Calculated properties

1. Hf-site Zn near the a-HfO$_{2}$/a-InGaZn$_{4}$O$_{7}$ interface, site in the amorphous HfO$_{2}$ film, 1.0 Å off interface 2, CN = 7 (O): TASK (remark: one site in one model; shallow levels aren't counted; includes a wider rearrangement of the stack) q(E$_{F}$ = E$_{VBM}$), a-InGaZn$_{4}$O$_{7}$ 2 e, q at E$_{F}$ = E$_{CBM}$ of amorphous InGaZn$_{4}$O$_{7}$ -2 e